Calculated properties

Task: estimate the rev-vdW-DF2 result for the band of the antisymmetric Si-Cl stretch of Cl bonded to Si (mixed with the skeletal bend at Si bonded to three Cl and O; 3 modes per cell) at the reacting site after the step Hf-O-H* + SiCl4 → Hf-O-SiCl3* + HCl (earlier: HfCl4 binds at O-H and loses Cl as HCl, then H2O replaces the grafted group's Cl with OH, releasing HCl (three times)) on hydroxylated α-cristobalite SiO2(101) (single silanols, 4.9 OH/nm²) (cell area 1.6 nm²) (remark: not checked against measurements; the product may have lower forms).
Answer: surface-normal component of the infrared intensity per cell 180 km/mol

Task: estimate the rev-vdW-DF2 result for the band of the bend of CH bonded to two C and Ru (mixed with the wag of CH2 bonded to two C; the 2nd highest in wavenumber of 7 such; one mode per cell) at the reacting site after the step Ru(chd)(CO)3 → Ru(chd)(CO)2* + CO (chd = 1,3-cyclohexadiene) on (0001) face of beta-Si3N4 carrying 6.0 NH2 sites and 6.0 NH sites per nm² (cell area 1.5 nm²) (remark: not checked against measurements; the product may have lower forms).
Answer: surface-normal component of the infrared intensity per cell 0.0 km/mol

Q: What does r²SCAN+rVV10 give for the band of the antisymmetric N-C stretch of CH bonded to two C and N (mixed with the rock of CH3 bonded to C; one mode per cell) at the reacting site after the step SiH3(NiPr2) → SiH3* + NiPr2* on bare Ru(0001) surface (cell area 1.0 nm²) (remark: not checked against measurements; the product may have lower forms)?
A: The surface-normal component of the infrared intensity per cell is 0.0 km/mol.